## thallium bismuth sulfide (Tl₃BiS₄) (I4/mmm)
DFT (LDA) results
wavenumber of the lowest-lying optical phonon at the Brillouin zone centre (negative if imaginary): 40.25 cm-1

## WPt5 (P-62m), at 3 GPa
CHGNet 0.3.0 (machine-learned potential) results
wavenumber of the lowest-lying optical phonon at the Brillouin zone centre (negative if imaginary): 63.12 cm-1